N on O's site next to Zr on Hf's site in HfO2 (space group Pca21) (charge 0, spin 1/2, on the O site with 3 Hf at a mean 2.10 Å, about C1 symmetry, nucleus: O with 3 Hf at 2.04 to 2.14 Å, 2.81 Å from the atom with the most spin) was studied in DFT-HSE06 (remark: the electron may be partly the host's own), where its PAW-sphere p spin population of the atom equals 0.019 electrons.